Crystal	System	Functional	Remark	Result
InGaZnO4 quenched into the amorphous state at 270 K ps⁻¹	O atom (of a hydroxyl; neighbours Zn at 2.08 Å (which has 5 O), Zn at 2.11 Å (4 O), In at 2.19 Å (5 O); H at 0.975 Å; 0.98 Å from the defect) at interstitial H (charge +1; as a hydroxyl; nearest metals Zn at 2.5 Å, Zn at 2.5 Å, In at 2.7 Å, Ga at 3.0 Å and Ga at 3.0 Å)	HSE06 ΔSCF on r²SCAN geometries	a learned potential made the glass; without the cell's charged background, about 0.2 eV higher per unit of positive charge	O 1s core-level binding energy shift relative to the O average in the defect-free film 1.97 eV
amorphous In-Ga-Zn-O (In:Ga:Zn = 2:1:2)	O atom (neighbours In at 2.11 Å (which has 6 O), In at 2.11 Å (6 O), In at 2.14 Å (5 O); 3.44 Å from the defect) at interstitial H (charge -1; as H on metal; nearest metals In at 1.9 Å, In at 2.0 Å, Zn at 3.1 Å, Zn at 3.2 Å and In at 3.3 Å)	r²SCAN ΔSCF	not checked against measurements; a learned potential made the glass; the structure isn't a minimum in HSE06; usually not the lowest form at this charge; without the cell's charged background, about 0.2 eV higher per unit of positive charge	O 1s core-level binding energy shift relative to the O average in the defect-free film -0.67 eV
monoclinic HfO2	Br on the O site (Br_O), charge +3, on the O site with 3 Hf at 2.04 to 2.14 Å, atom: O with 1 Br at 2.00 Å and 3 Hf at 2.16 to 2.31 Å, 2.0 Å from the defect	r²SCAN ΔSCF	such values missed their lab check	O 1s BE shift referenced to the same crystallographic site in the pristine host 1.38 eV; O 1s core-level shift with respect to the site-averaged pristine bulk value 1.14 eV; initial-state component of the oxygen 1s XPS chemical shift, referenced to the same crystallographic site in the defect-free host 2.12 eV; final-state term of the O 1s CLS (referenced to the equivalent site in the defect-free bulk) -0.74 eV
a-SiO2 with OH coverage of 4.1 nm⁻²	O atom (in a molecule with no bond to the surface; bonded to H and S; donating an H bond to O) of intact adsorbed MeSO3H, θ = 0.69 nm⁻²	r²SCAN ΔSCF on r²SCAN+rVV10 geometries	not checked against measurements; one small patch, and a learned potential made the glass; the surface is metastable, as it has a lower form	core-level O 1s binding-energy shift (relative to O bonded to H and S in gaseous MeSO3H) -1.16 eV; initial-state part of the O 1s shift (relative to O bonded to H and S in gaseous MeSO3H) -0.17 eV; final-state (screening) part of the O 1s shift (relative to O bonded to H and S in gaseous MeSO3H) -0.99 eV
amorphous In-Ga-Zn-O (In:Ga:Zn = 2:2:1)	O atom (neighbours Ga at 1.84 Å (which has 4 O), In at 2.20 Å (6 O), In at 2.32 Å (6 O), In at 2.40 Å (5 O)), undefected host, quenched structure no. 3	HSE06 ΔSCF on r²SCAN geometries	not checked against measurements; a learned potential made the glass	O 1s core-level binding energy shift relative to the O average in the defect-free film 0.18 eV
Mo(110) with half a monolayer of O adsorbed at three-fold hollows in a (2×1) pattern	O atom (bonded to C, and to 2 Mo of the surface) of intact adsorbed benzaldehyde, θ = 0.89 nm⁻²	RPBE ΔSCF on r²SCAN+rVV10 geometries	not checked against measurements	core-level O 1s binding-energy shift (relative to O bonded to C in gaseous benzaldehyde, after adding the adsorbate-free surface's work function) -1.50 eV